Calculated properties

Crystal	Symmetry	System	Theory	Result
ordered PbZr0.5Ti0.5O3	Pmm2, #25	(001) in-plane biaxial strain of -1.6%	SevenNet-l3i5+D3(BJ) (machine-learned potential)	energy relative to the unstrained cell 3.526 meV/atom; mean in-plane stress, positive in tension -2.351 GPa
SnSi5	P3m1, #156	(0001) in-plane biaxial strain of -0.5%	DFT (LDA)	volume 21.6 Å³ per atom